First-principles data

Compound  Symmetry  Functional  Remark  Energy of mixing from Al2Te3 and Ga2Te3 in the Imm2 structure [meV/atom]
AlGaTe3  Cc, No. 9  HSE06 hybrid DFT  doubtful: it includes the strain energy of another functional's geometry  0.433